Relaxed structures from a DFT study of TiBr4 adsorbed on Al-terminated γ-TiAl(110) precovered with 7.3 Br per nm²

They can include metastable forms and reference structures, such as a clean host or a free molecule. Learned potentials proposed many of the starting structures, and made any amorphous part.

A slab (Al48Br14Ti37), relaxed in rev-vdW-DF2 with the first 48 atoms held:
99
Lattice="12.1905 0 0 -4.0635 11.2331 0 0 0 30" pbc="T T F"
Al 0 1.404 6
Al 4.064 1.404 6
Al 8.127 1.404 6
Al 0 4.212 6
Al 4.064 4.212 6
Al 8.127 4.212 6
Al 0 7.021 6
Al 4.064 7.021 6
Al 8.127 7.021 6
Al 0 9.829 6
Al 4.064 9.829 6
Al 8.127 9.829 6
Ti 2.032 0 7.404
Ti 6.095 0 7.404
Ti 10.159 0 7.404
Ti 2.032 2.808 7.404
Ti 6.095 2.808 7.404
Ti 10.159 2.808 7.404
Ti -2.032 5.617 7.404
Ti 2.032 5.617 7.404
Ti 6.095 5.617 7.404
Ti -2.032 8.425 7.404
Ti 2.032 8.425 7.404
Ti 6.095 8.425 7.404
Al 0 1.404 8.808
Al 4.064 1.404 8.808
Al 8.127 1.404 8.808
Al 0 4.212 8.808
Al 4.064 4.212 8.808
Al 8.127 4.212 8.808
Al 0 7.021 8.808
Al 4.064 7.021 8.808
Al 8.127 7.021 8.808
Al 0 9.829 8.808
Al 4.064 9.829 8.808
Al 8.127 9.829 8.808
Ti 2.032 0 10.212
Ti 6.095 0 10.212
Ti 10.159 0 10.212
Ti 2.032 2.808 10.212
Ti 6.095 2.808 10.212
Ti 10.159 2.808 10.212
Ti -2.032 5.617 10.212
Ti 2.032 5.617 10.212
Ti 6.095 5.617 10.212
Ti -2.032 8.425 10.212
Ti 2.032 8.425 10.212
Ti 6.095 8.425 10.212
Al 8.129 1.368 11.614
Al 0.012 4.17 11.606
Al 8.098 4.205 11.619
Al -0.006 7.007 11.614
Al 4.065 7.022 11.56
Al 4.082 9.822 11.639
Al -0.012 9.86 11.599
Al 8.145 9.854 11.644
Al 0 1.409 11.666
Al 4.047 1.409 11.652
Al 4.08 4.218 11.673
Al 8.113 7.048 11.652
Ti 6.152 2.745 12.929
Ti 10.14 5.549 12.859
Ti 2.015 0.001 13.028
Ti 10.212 0.029 13.021
Ti 2.014 5.594 13.008
Ti 1.908 8.448 12.958
Ti -1.98 8.479 13.02
Ti 2.054 2.799 13.126
Ti 10.096 2.781 13.063
Ti 6.163 5.655 13.135
Ti 6.285 8.529 13.23
Ti 1.976 11.205 13.181
Al 4.126 7.108 14.086
Al 4.001 9.816 14.314
Al 8.156 1.399 14.424
Al 4.169 1.455 14.44
Al -0.115 4.226 14.372
Al 8.594 6.93 14.399
Al -0.06 9.792 14.44
Al -0.682 6.948 14.669
Al 3.448 4.236 14.927
Al 9.102 4.282 15.006
Br 6.09 3.972 15.118
Br 1.909 7.11 15.183
Br 1.478 1.242 15.269
Al 10.954 1.852 15.3
Al -2.833 9.42 15.256
Br 6.9 10.31 15.324
Br 6.486 7.121 15.638
Ti 2.04 11.076 15.992
Br -0.383 5.51 16.676
Br 3.828 9.352 16.804
Br 7.836 1.436 16.912
Br 4.463 1.546 16.948
Br 0.357 9.448 16.962
Br 3.412 4.842 17.2
Br 8.56 4.787 17.243
Br -2.994 9.103 17.549
Br 11.242 1.89 17.597

A slab (Al48Br14Ti37), relaxed in rev-vdW-DF2 with the first 48 atoms held:
99
Lattice="12.1905 0 0 -4.0635 11.2331 0 0 0 30" pbc="T T F"
Al 0 1.404 6
Al 4.064 1.404 6
Al 8.127 1.404 6
Al 0 4.212 6
Al 4.064 4.212 6
Al 8.127 4.212 6
Al 0 7.021 6
Al 4.064 7.021 6
Al 8.127 7.021 6
Al 0 9.829 6
Al 4.064 9.829 6
Al 8.127 9.829 6
Ti 2.032 0 7.404
Ti 6.095 0 7.404
Ti 10.159 0 7.404
Ti 2.032 2.808 7.404
Ti 6.095 2.808 7.404
Ti 10.159 2.808 7.404
Ti -2.032 5.617 7.404
Ti 2.032 5.617 7.404
Ti 6.095 5.617 7.404
Ti -2.032 8.425 7.404
Ti 2.032 8.425 7.404
Ti 6.095 8.425 7.404
Al 0 1.404 8.808
Al 4.064 1.404 8.808
Al 8.127 1.404 8.808
Al 0 4.212 8.808
Al 4.064 4.212 8.808
Al 8.127 4.212 8.808
Al 0 7.021 8.808
Al 4.064 7.021 8.808
Al 8.127 7.021 8.808
Al 0 9.829 8.808
Al 4.064 9.829 8.808
Al 8.127 9.829 8.808
Ti 2.032 0 10.212
Ti 6.095 0 10.212
Ti 10.159 0 10.212
Ti 2.032 2.808 10.212
Ti 6.095 2.808 10.212
Ti 10.159 2.808 10.212
Ti -2.032 5.617 10.212
Ti 2.032 5.617 10.212
Ti 6.095 5.617 10.212
Ti -2.032 8.425 10.212
Ti 2.032 8.425 10.212
Ti 6.095 8.425 10.212
Al 8.139 1.413 11.572
Al 4.054 4.169 11.641
Al 8.124 4.233 11.571
Al 0.012 7.021 11.631
Al 4.073 7.002 11.585
Al 8.094 7.062 11.581
Al 4.072 9.826 11.576
Al 0.017 1.432 11.713
Al 4.053 1.363 11.698
Al 0.017 4.224 11.709
Al 0.002 9.816 11.708
Al 8.112 9.86 11.675
Ti 6.17 2.786 12.936
Ti 6.047 5.612 12.932
Ti 10.065 5.713 12.926
Ti 10.117 0.034 12.971
Ti 10.071 2.884 13.036
Ti 2.123 5.637 12.978
Ti -2.109 8.424 13.029
Ti 2.155 8.391 13.015
Ti 6.032 8.431 12.991
Ti 2.113 11.206 13.01
Ti 2.092 2.787 13.121
Ti -2.057 11.195 13.091
Al 0.114 7.15 14.324
Al 8.126 1.437 14.431
Al 8.047 4.239 14.4
Al 7.894 7.023 14.37
Al 4.125 9.838 14.421
Al 4.337 7.032 14.601
Al 4.746 4.198 14.733
Al 7.443 9.809 14.736
Al 4.908 1.373 14.846
Al 11.235 1.389 14.899
Al -1.202 4.127 15.129
Al 1.165 9.771 15.074
Br 2.182 4.469 15.238
Br 2.252 1.313 15.304
Br -2.241 9.414 15.373
Br -0.53 6.044 16.545
Br 8.152 0.162 16.605
Br 7.931 5.598 16.561
Br 5.027 2.838 16.911
Br 4.093 7.001 16.952
Br -0.862 2.446 17.131
Br 0.763 9.618 17.349
Br 6.979 9.416 17.505
Br 1.776 0.268 18.931
Ti 8.534 9.65 19.314
Br -2.37 7.712 19.44
Br 7.288 9.949 21.26

A slab (Al48Br14Ti37), relaxed in rev-vdW-DF2 with the first 48 atoms held:
99
Lattice="12.1905 0 0 -4.0635 11.2331 0 0 0 30" pbc="T T F"
Al 0 1.404 6
Al 4.064 1.404 6
Al 8.127 1.404 6
Al 0 4.212 6
Al 4.064 4.212 6
Al 8.127 4.212 6
Al 0 7.021 6
Al 4.064 7.021 6
Al 8.127 7.021 6
Al 0 9.829 6
Al 4.064 9.829 6
Al 8.127 9.829 6
Ti 2.032 0 7.404
Ti 6.095 0 7.404
Ti 10.159 0 7.404
Ti 2.032 2.808 7.404
Ti 6.095 2.808 7.404
Ti 10.159 2.808 7.404
Ti -2.032 5.617 7.404
Ti 2.032 5.617 7.404
Ti 6.095 5.617 7.404
Ti -2.032 8.425 7.404
Ti 2.032 8.425 7.404
Ti 6.095 8.425 7.404
Al 0 1.404 8.808
Al 4.064 1.404 8.808
Al 8.127 1.404 8.808
Al 0 4.212 8.808
Al 4.064 4.212 8.808
Al 8.127 4.212 8.808
Al 0 7.021 8.808
Al 4.064 7.021 8.808
Al 8.127 7.021 8.808
Al 0 9.829 8.808
Al 4.064 9.829 8.808
Al 8.127 9.829 8.808
Ti 2.032 0 10.212
Ti 6.095 0 10.212
Ti 10.159 0 10.212
Ti 2.032 2.808 10.212
Ti 6.095 2.808 10.212
Ti 10.159 2.808 10.212
Ti -2.032 5.617 10.212
Ti 2.032 5.617 10.212
Ti 6.095 5.617 10.212
Ti -2.032 8.425 10.212
Ti 2.032 8.425 10.212
Ti 6.095 8.425 10.212
Al 8.143 1.4 11.575
Al 8.124 4.221 11.561
Al -0.001 7.05 11.625
Al 4.079 6.984 11.604
Al 8.079 7.062 11.559
Al 4.08 9.811 11.576
Al 8.112 9.884 11.647
Al 0.017 1.43 11.734
Al 4.063 1.366 11.705
Al 0.006 4.225 11.704
Al 4.061 4.171 11.665
Al 0.008 9.804 11.725
Ti 6.196 2.775 12.934
Ti 6.088 5.605 12.939
Ti 10.039 5.748 12.888
Ti 10.128 0.014 12.987
Ti 10.065 2.866 13.034
Ti 2.076 5.625 12.991
Ti 2.169 8.367 13.027
Ti 6.06 8.432 12.98
Ti -2.208 8.454 13.025
Ti 2.127 11.162 13.011
Ti 2.078 2.807 13.128
Ti -2.002 11.201 13.117
Al 0.047 7.136 14.32
Al 8.147 1.418 14.428
Al 8.104 4.231 14.407
Al 7.953 7.05 14.409
Al 4.134 9.808 14.441
Al 11.465 1.437 14.75
Al 4.813 4.154 14.733
Al 4.609 7.017 14.733
Al -0.893 4.305 14.791
Al 5.12 1.357 14.904
Al 7.155 9.799 14.971
Al 1.132 9.744 15.119
Br 2.306 4.507 15.264
Br -1.708 9.48 15.258
Br 1.75 1.368 15.352
Br 7.937 5.532 16.545
Br 8.231 0.147 16.593
Br -0.488 5.932 16.59
Br 4.924 2.669 16.961
Br 4.194 6.995 17.032
Br 7.491 9.488 17.242
Br 1.066 9.521 17.434
Br 11.135 2.173 17.657
Br 2.108 0.401 19.015
Br 1.876 4.19 19.101
Ti 0.673 2.206 19.322
Br -0.342 2.099 21.413

A slab (Al48Br14Ti37), relaxed in rev-vdW-DF2 with the first 48 atoms held:
99
Lattice="12.1905 0 0 -4.0635 11.2331 0 0 0 30" pbc="T T F"
Al 0 1.404 6
Al 4.064 1.404 6
Al 8.127 1.404 6
Al 0 4.212 6
Al 4.064 4.212 6
Al 8.127 4.212 6
Al 0 7.021 6
Al 4.064 7.021 6
Al 8.127 7.021 6
Al 0 9.829 6
Al 4.064 9.829 6
Al 8.127 9.829 6
Ti 2.032 0 7.404
Ti 6.095 0 7.404
Ti 10.159 0 7.404
Ti 2.032 2.808 7.404
Ti 6.095 2.808 7.404
Ti 10.159 2.808 7.404
Ti -2.032 5.617 7.404
Ti 2.032 5.617 7.404
Ti 6.095 5.617 7.404
Ti -2.032 8.425 7.404
Ti 2.032 8.425 7.404
Ti 6.095 8.425 7.404
Al 0 1.404 8.808
Al 4.064 1.404 8.808
Al 8.127 1.404 8.808
Al 0 4.212 8.808
Al 4.064 4.212 8.808
Al 8.127 4.212 8.808
Al 0 7.021 8.808
Al 4.064 7.021 8.808
Al 8.127 7.021 8.808
Al 0 9.829 8.808
Al 4.064 9.829 8.808
Al 8.127 9.829 8.808
Ti 2.032 0 10.212
Ti 6.095 0 10.212
Ti 10.159 0 10.212
Ti 2.032 2.808 10.212
Ti 6.095 2.808 10.212
Ti 10.159 2.808 10.212
Ti -2.032 5.617 10.212
Ti 2.032 5.617 10.212
Ti 6.095 5.617 10.212
Ti -2.032 8.425 10.212
Ti 2.032 8.425 10.212
Ti 6.095 8.425 10.212
Al 8.14 1.41 11.575
Al 4.051 4.169 11.648
Al 8.127 4.231 11.568
Al 0.016 7.033 11.619
Al 4.061 6.992 11.596
Al 8.098 7.074 11.58
Al 4.069 9.823 11.58
Al 0.018 1.427 11.712
Al 4.058 1.364 11.696
Al 0.013 4.209 11.703
Al 0.005 9.821 11.699
Al 8.11 9.86 11.682
Ti 6.179 2.789 12.933
Ti 6.055 5.614 12.923
Ti 10.088 5.738 12.892
Ti 10.123 0.051 12.995
Ti 10.072 2.858 13.048
Ti 2.084 5.613 12.995
Ti 2.126 8.372 13.013
Ti 6.021 8.428 12.99
Ti 2.108 11.2 13.002
Ti 2.099 2.76 13.126
Ti -2.077 8.445 13.053
Ti -2.057 11.197 13.094
Al 8.116 1.438 14.435
Al 8.101 4.244 14.388
Al 7.893 7.043 14.358
Al 0.068 7.08 14.351
Al 4.11 9.826 14.418
Al 4.313 7.02 14.589
Al 7.477 9.826 14.678
Al 4.915 1.374 14.839
Al 4.823 4.203 14.772
Al -0.898 4.285 14.838
Al 11.136 1.451 15.036
Al 1.13 9.761 15.051
Br 2.213 4.419 15.238
Br 2.376 1.264 15.313
Br -2.309 9.38 15.433
Br 7.973 5.646 16.512
Br 8.103 0.131 16.59
Br -0.468 5.875 16.652
Br 5.096 2.871 16.918
Br 4.026 6.945 16.936
Br -0.605 1.87 17.293
Br 0.692 9.704 17.325
Br 6.841 9.324 17.476
Br -2.177 8.124 19.249
Ti 7.76 8.623 19.545
Br 6.575 6.738 20.22
Br 7.51 10.367 21.067

A slab (Al48Br14Ti37), relaxed in rev-vdW-DF2 with the first 48 atoms held:
99
Lattice="12.1905 0 0 -4.0635 11.2331 0 0 0 30" pbc="T T F"
Al 0 1.404 6
Al 4.064 1.404 6
Al 8.127 1.404 6
Al 0 4.212 6
Al 4.064 4.212 6
Al 8.127 4.212 6
Al 0 7.021 6
Al 4.064 7.021 6
Al 8.127 7.021 6
Al 0 9.829 6
Al 4.064 9.829 6
Al 8.127 9.829 6
Ti 2.032 0 7.404
Ti 6.095 0 7.404
Ti 10.159 0 7.404
Ti 2.032 2.808 7.404
Ti 6.095 2.808 7.404
Ti 10.159 2.808 7.404
Ti -2.032 5.617 7.404
Ti 2.032 5.617 7.404
Ti 6.095 5.617 7.404
Ti -2.032 8.425 7.404
Ti 2.032 8.425 7.404
Ti 6.095 8.425 7.404
Al 0 1.404 8.808
Al 4.064 1.404 8.808
Al 8.127 1.404 8.808
Al 0 4.212 8.808
Al 4.064 4.212 8.808
Al 8.127 4.212 8.808
Al 0 7.021 8.808
Al 4.064 7.021 8.808
Al 8.127 7.021 8.808
Al 0 9.829 8.808
Al 4.064 9.829 8.808
Al 8.127 9.829 8.808
Ti 2.032 0 10.212
Ti 6.095 0 10.212
Ti 10.159 0 10.212
Ti 2.032 2.808 10.212
Ti 6.095 2.808 10.212
Ti 10.159 2.808 10.212
Ti -2.032 5.617 10.212
Ti 2.032 5.617 10.212
Ti 6.095 5.617 10.212
Ti -2.032 8.425 10.212
Ti 2.032 8.425 10.212
Ti 6.095 8.425 10.212
Al 4.054 1.428 11.569
Al 8.115 1.382 11.64
Al -0.01 4.181 11.611
Al 8.126 4.187 11.647
Al 4.069 4.272 11.593
Al 0.002 7 11.591
Al -0.015 9.816 11.577
Al 0.004 1.398 11.687
Al 8.129 7.01 11.652
Al 4.084 7.08 11.691
Al 4.068 9.826 11.705
Al 8.141 9.835 11.654
Ti 2.068 2.864 12.939
Ti -1.985 8.393 12.941
Ti 1.865 11.23 12.937
Ti 6.034 2.863 12.966
Ti 10.139 5.505 12.968
Ti 6.104 5.648 12.999
Ti 2.07 5.682 12.97
Ti -1.951 11.232 13.027
Ti 6.108 11.223 13.004
Ti 6.207 8.45 13.108
Ti 1.949 8.47 13.109
Ti 10.151 2.719 13.216
Al 4.045 1.435 14.395
Al 7.866 1.381 14.369
Al 0.149 4.227 14.368
Al 3.968 4.314 14.392
Al -0.053 7.015 14.38
Al 8.138 4.171 14.527
Al -0.153 9.83 14.47
Al 0.61 1.415 14.602
Al 8.813 6.987 14.756
Al -3.348 9.807 14.779
Al 2.955 7.008 15.11
Br 6.247 6.835 15.252
Al 2.453 9.825 15.345
Br 6.285 10.057 15.264
Br 10.863 2.189 15.858
Br 4.141 2.865 16.491
Br -0.159 5.65 16.508
Br 7.651 0.335 16.703
Br 8.059 4.278 16.908
Br 9.037 8.367 16.897
Br 0.475 9.758 16.943
Br 3.419 7.033 17.394
Br 1.389 0.664 18.038
Br 1.814 4.122 19.507
Br 10.576 2.469 19.58
Ti 0.682 2.108 19.759
Br 1.187 1.149 21.819

A slab (Al48Br10Ti36), relaxed in rev-vdW-DF2 with the first 48 atoms held:
94
Lattice="12.1905 0 0 -4.0635 11.2331 0 0 0 30" pbc="T T F"
Al 0 1.404 6
Al 4.064 1.404 6
Al 8.127 1.404 6
Al 0 4.212 6
Al 4.064 4.212 6
Al 8.127 4.212 6
Al 0 7.021 6
Al 4.064 7.021 6
Al 8.127 7.021 6
Al 0 9.829 6
Al 4.064 9.829 6
Al 8.127 9.829 6
Ti 2.032 0 7.404
Ti 6.095 0 7.404
Ti 10.159 0 7.404
Ti 2.032 2.808 7.404
Ti 6.095 2.808 7.404
Ti 10.159 2.808 7.404
Ti -2.032 5.617 7.404
Ti 2.032 5.617 7.404
Ti 6.095 5.617 7.404
Ti -2.032 8.425 7.404
Ti 2.032 8.425 7.404
Ti 6.095 8.425 7.404
Al 0 1.404 8.808
Al 4.064 1.404 8.808
Al 8.127 1.404 8.808
Al 0 4.212 8.808
Al 4.064 4.212 8.808
Al 8.127 4.212 8.808
Al 0 7.021 8.808
Al 4.064 7.021 8.808
Al 8.127 7.021 8.808
Al 0 9.829 8.808
Al 4.064 9.829 8.808
Al 8.127 9.829 8.808
Ti 2.032 0 10.212
Ti 6.095 0 10.212
Ti 10.159 0 10.212
Ti 2.032 2.808 10.212
Ti 6.095 2.808 10.212
Ti 10.159 2.808 10.212
Ti -2.032 5.617 10.212
Ti 2.032 5.617 10.212
Ti 6.095 5.617 10.212
Ti -2.032 8.425 10.212
Ti 2.032 8.425 10.212
Ti 6.095 8.425 10.212
Al 8.137 1.412 11.572
Al 4.053 4.166 11.646
Al 8.128 4.231 11.572
Al 0.014 7.034 11.633
Al 4.061 6.983 11.593
Al 8.103 7.079 11.584
Al 4.066 9.82 11.578
Al 0.008 1.438 11.699
Al 4.07 1.367 11.677
Al 0.01 4.213 11.711
Al 0.006 9.809 11.706
Al 8.114 9.857 11.672
Ti 6.178 2.78 12.937
Ti 6.054 5.605 12.924
Ti 10.079 5.763 12.901
Ti 10.115 0.058 12.981
Ti 2.092 5.59 13.02
Ti 2.141 8.349 13.017
Ti 6.022 8.42 12.973
Ti -2.048 11.228 13.016
Ti 2.109 11.189 12.999
Ti 2.107 2.749 13.12
Ti 10.065 2.857 13.058
Ti -2.105 8.473 13.165
Al 8.112 1.423 14.44
Al 8.097 4.241 14.399
Al 7.87 7.036 14.376
Al 0.064 7.068 14.369
Al 4.101 9.807 14.429
Al 7.604 9.863 14.514
Al 4.318 7.01 14.588
Al 4.91 1.356 14.834
Al 4.795 4.177 14.757
Al -0.927 4.296 14.843
Al 11.137 1.444 15.034
Al 1.078 9.747 15.024
Br 2.353 1.122 15.285
Br 2.227 4.351 15.263
Br -2.548 9.139 15.733
Br 7.946 5.638 16.519
Br 8.174 0.008 16.575
Br -0.455 5.819 16.687
Br 5.078 2.814 16.911
Br 4.141 7.003 16.939
Br -0.584 1.626 17.304
Br 0.613 9.703 17.291
